Q: What does r2SCAN give for Al3B2As5 [Imm2, #44]?
A: The cell length a is 3.726 Å, the unit-cell parameter b is 18.71 Å, the c is 5.437 Å, the crystal density is 4.182 g/cm3, the mean nearest-neighbour (NN) spacing is 2.213 Å and the mean bond length at the Al site for 4-fold coordination is 2.431 Å.

Task: estimate the PBEsol result for NaYBi2O6 [R3, #146] (at the lattice parameters of NaScBi2O6) (remark: without LO-TO splitting).
Answer: highest optical phonon frequency at Γ 558 cm-1

Task: estimate the optB88-vdW result for CrIrTe [Cmcm].
Answer: DOS near EF (about ±0.2 eV) 0.411 states/eV per atom

Q: What does r2SCAN give for Ca3Se2Te [P-3m1]?
A: The heat of formation is -2.2 eV/atom.